Calculated properties

PET-MAD-S 1.6 (machine-learned potential) predicts that a neutral Te-on-S antisite (site 1 of 2) in a sheet of In4S2Se3Te (20-atom cell, from the pure elements) has a defect formation enthalpy ΔH$_f$ of 0.78 eV.